Computed values

DFT-PBE run on K2Pb2Si2O7 [P-3] finished: atomic volume = 17.2 A^3/atom
DFT-r2SCAN run on MnFePt3Ni3 [P-4m2], -3% isotropic strain within the (001) plane finished: atomic volume = 12.7 A^3/atom